crystal; symmetry; functional; result
Y2SnSe4; C2/m; r2SCAN+rVV10; "Y RMS displacement per axis at 298 K 0.109 angstrom; Sn RMS displacement per axis at 298 K 0.142 angstrom; Se RMS displacement per axis at 298 K 0.108 angstrom"
alpha-PbO2-type manganese(II) fluoride; -; r2SCAN+U; "Mn RMS displacement per axis at 298 K 0.095 angstrom; F RMS displacement per axis at 298 K 0.120 angstrom"
InMg2PN4; Pmn2_1; DFT-r2SCAN; "Mg RMS displacement per axis at 298 K 0.070 angstrom; In RMS displacement per axis at 298 K 0.066 angstrom; P RMS displacement per axis at 298 K 0.054 angstrom; N RMS displacement per axis at 298 K 0.068 angstrom"
silicon; C2/m; DFT-r2SCAN; Si RMS displacement per axis at 298 K 0.082 angstrom